1. Zn2ThGe4O12 [#12]: r²SCAN average volume per atom 11.1 Å^3/atom
2. Au/Pd(100) (ε = +2%, T = 365 K, F = 0.2 ML/s): VASP (PBE) terrace diffusion barrier E_d 0.644 eV, energy barrier for descending a step 0.518 eV, log10 of the island density in cm⁻² 12.70, fraction of the seed layer still exposed at 1 ML 2.87 %, fraction of atoms intermixed into the seed by exchange 0.8 %
3. trisodium phosphate [#4]: r²SCAN average volume per atom 12.6 Å^3/atom
4. elpasolite Cs2NaInF6: r²SCAN mass density 4.90 g/cm^3, energy relative to the most stable decomposition products -42 meV/atom, E_coh 4.03 eV atom⁻¹ [measured: density 4.87 g/cm³ (K2NaCrF6 type, X-ray density)]